Calculated properties

Calculations on a free-standing 2D crystal of ordered In₀.₅Ga₀.₅Se (biaxial strain ε∥ = -0.75%) with hybrid DFT (HSE06) (remark: doubtful) yield an ionization potential of 6.54 eV.